Simulation summary

Crystal  Case  Theory  Remark  Energy change on going from the flat-lying to the heaped or upright form [eV]
Mn 2-atom cluster supported on TiN(111) with a complete O layer occupying the next layer of N sites  no reaction with the surface  r²SCAN+rVV10  this method missed its lab check; an idealized termination  1.36
4-atom Pt cluster on the Rh(111) surface  no reaction with the surface  r²SCAN+rVV10  this method missed its lab check; a larger cell may hold a lower, longer shape; the program warned about an electronic state; the slab's magnetism may be an artefact  1.09
3-atom Mn cluster on a free-standing MoS₂ monolayer with 1/16 of the top-layer S atoms removed  no reaction with the surface  DFT (PBEsol)  the same calculation in r2SCAN+rVV10 missed its lab check; rests on an intact structure that is metastable against reacting with the surface; the flat form isn't level  0.58
W_3 cluster on α-cristobalite SiO₂(101) (4.9 Si-H/nm²)  no reaction with the surface  r²SCAN+rVV10  this method missed its lab check; rests on an intact structure that is metastable against reacting with the surface  0.16